- gas-phase reaction As(nPr)Cl2 → AsCl2 + nPr: a collision-limit estimate on ωB97M-V//PBE0-D3(BJ) (remark: not checked against measurements) log10 of an upper bound on the high-pressure rate constant in s⁻¹ at 200 °C -8.0, log10 of an upper bound on the high-pressure rate constant in s⁻¹ at 300 °C -3.1, log10 of an upper bound on the high-pressure rate constant in s⁻¹ at 400 °C 0.4
- gas-phase reaction TiF(OH)3 → TiF(OH)2 + OH: a collision-limit estimate on r²SCAN-D4//PBE0-D3(BJ) (remark: not checked against measurements) log10 of an upper bound on the high-pressure rate constant in s⁻¹ at 200 °C -32.1, log10 of an upper bound on the high-pressure rate constant in s⁻¹ at 300 °C -23.4, log10 of an upper bound on the high-pressure rate constant in s⁻¹ at 400 °C -17.2
- gas-phase reaction Co(C2Me2)(CO)2(NO) → Co(C2Me2)(CO)(NO) + CO, C2Me2: 2-butyne: a collision-limit estimate on ωB97M-V//PBE0-D3(BJ) (remark: not checked against measurements; the functionals disagree widely; spin-contaminated) log10 of an upper bound on the high-pressure rate constant in s⁻¹ at 200 °C 12.2, log10 of an upper bound on the high-pressure rate constant in s⁻¹ at 300 °C 13.0
- gas-phase reaction TeH(SiMe3) → TeH + SiMe3: a collision-limit estimate on CCSD(T)//PBE0-D3(BJ) (remark: not checked against measurements; spin-orbit coupling is treated only roughly) log10 of an upper bound on the high-pressure rate constant in s⁻¹ at 200 °C -14.3, log10 of an upper bound on the high-pressure rate constant in s⁻¹ at 300 °C -8.9, log10 of an upper bound on the high-pressure rate constant in s⁻¹ at 400 °C -5.1
- gas-phase reaction AlBr3(py) → AlBr3 + pyridine, py: pyridine: a collision-limit estimate on r²SCAN-D4//PBE0-D3(BJ) (remark: not checked against measurements) log10 of an upper bound on the high-pressure rate constant in s⁻¹ at 200 °C 0.1, log10 of an upper bound on the high-pressure rate constant in s⁻¹ at 300 °C 3.3, log10 of an upper bound on the high-pressure rate constant in s⁻¹ at 400 °C 5.6
- gas-phase reaction Se(vinyl)Cl → SeCl + vinyl: a collision-limit estimate on PBE0-D3(BJ) (remark: not checked against measurements) log10 of an upper bound on the high-pressure rate constant in s⁻¹ at 200 °C -14.5, log10 of an upper bound on the high-pressure rate constant in s⁻¹ at 300 °C -8.8, log10 of an upper bound on the high-pressure rate constant in s⁻¹ at 400 °C -4.8
- the gas-phase reaction ZnMe(Me-amd) → Zn(Me-amd) + Me, Me-amd: N,N'-dimethylacetamidinato: a collision-limit estimate on PBE0-D3(BJ) (remark: not checked against measurements) log10 of an upper bound on the high-pressure rate constant in s⁻¹ at 200 °C -15.3, log10 of an upper bound on the high-pressure rate constant in s⁻¹ at 300 °C -9.5, log10 of an upper bound on the high-pressure rate constant in s⁻¹ at 400 °C -5.4
- gas-phase reaction Ru(thd)2 → Ru(thd) + thd, thd: 2,2,6,6-tetramethyl-3,5-heptanedionato: a collision-limit estimate on PBE0-D3(BJ) (remark: not checked against measurements; a ground state's spin is unsure) log10 of an upper bound on the high-pressure rate constant in s⁻¹ at 200 °C -28.4, log10 of an upper bound on the high-pressure rate constant in s⁻¹ at 300 °C -19.6, log10 of an upper bound on the high-pressure rate constant in s⁻¹ at 400 °C -13.4
- gas-phase reaction [La(NEt2)3]2 → 2 La(NEt2)3: a collision-limit estimate on PBE0-D3(BJ) (remark: not checked against measurements) log10 of an upper bound on the high-pressure rate constant in s⁻¹ at 200 °C -1.8, log10 of an upper bound on the high-pressure rate constant in s⁻¹ at 300 °C 2.2, log10 of an upper bound on the high-pressure rate constant in s⁻¹ at 400 °C 5.0
- gas-phase reaction SbMe2(vinyl) → SbMe2 + vinyl: a collision-limit estimate on PBE0-D3(BJ) (remark: not checked against measurements) log10 of an upper bound on the high-pressure rate constant in s⁻¹ at 200 °C -11.3, log10 of an upper bound on the high-pressure rate constant in s⁻¹ at 300 °C -6.1, log10 of an upper bound on the high-pressure rate constant in s⁻¹ at 400 °C -2.4
- gas-phase reaction Mo(CO)5(PF3) → Mo(CO)4(PF3) + CO: a collision-limit estimate on PBE0-D3(BJ) (remark: not checked against measurements) log10 of an upper bound on the high-pressure rate constant in s⁻¹ at 200 °C -1.8, log10 of an upper bound on the high-pressure rate constant in s⁻¹ at 300 °C 1.5, log10 of an upper bound on the high-pressure rate constant in s⁻¹ at 400 °C 3.9
- the gas-phase reaction BMe3(NH2Me) → BMe3 + MeNH2: a collision-limit estimate on ωB97M(2)//PBE0-D3(BJ) (remark: not checked against measurements; at the collision or kT/h limit) log10 of an upper bound on the high-pressure rate constant in s⁻¹ at 400 °C 13.1